Calculated properties

## Si (Fd-3m), C on Si's site at the Lomer edge dislocation, Burgers vector 1/2⟨110⟩, line along ⟨110⟩, glide plane (001), core structure: 5/7 ring, one defect per 15.4 Å of line
HSE06 on r²SCAN geometries results
remark: the same calculation in r2SCAN missed its lab check; the crystal between the cell's cores is strongly sheared
binding energy to the dislocation in charge state 0 (positive = attractive): 1.90 eV

## SiC (F-43m), Al on Si's site at the C core of the Lomer edge dislocation, Burgers vector 1/2⟨110⟩, line along ⟨110⟩, glide plane (001), core structure: 5/7 ring, one defect per 12.3 Å of line
r2SCAN meta-GGA results
remark: this method missed its lab check in Si; the crystal between the cell's cores is strongly sheared
binding energy to the dislocation (positive = attractive) at a Fermi level 0.34 eV above the VBM: 1.22 eV
binding energy to the dislocation (positive = attractive) at a Fermi level 1.66 eV above the VBM: 1.22 eV

## GaAs (F4̄3m), Ga-site Cr at the 30° As-core Shockley partial, Burgers vector 1/6⟨112⟩, line along ⟨110⟩, glide plane (111), core structure: glide set, with its core atoms paired along the line, one defect per 16.0 Å of line
r2SCAN meta-GGA results
remark: this method missed its lab check in Si
binding energy to the dislocation in charge state 0 (positive = attractive): 0.66 eV